Simulation summary

| crystal | space group | case | method | remark | result | experiment |
|---|---|---|---|---|---|---|
| R-phase BiFeO₃ | - | - | PBE | not the ground state; doubtful | net magnetization 0.9 μB per atom | BiFeO3 (perovskite): saturation moment per atom = 0.01 μB (in a saturating field, 5 K, weak ferromagnetism of canted antiferromagnet, epitaxial film, SQUID magnetometry) |
| AlCu | R3̄m, No. 166 | (101̄0) face, 4.0 Å film | PBEsol | - | work function φ 4.5 eV | - |